DFT results

GAM run on AgK5O2Pd [No. 123], +2% uniaxial strain along [001] finished: volume = 31.6 Å^3/atom
GGA-PBEsol run on GeHfO8Zr2 [No. 139] finished: volume = 10.4 Å^3/atom
GGA-PBEsol run on As4Bi4GaIn7 [No. 6] finished: volume = 32.1 Å^3/atom
GGA-PBEsol run on HgSe3Te3Zn5 [No. 156], at 1.5 GPa finished: volume = 25.4 Å^3/atom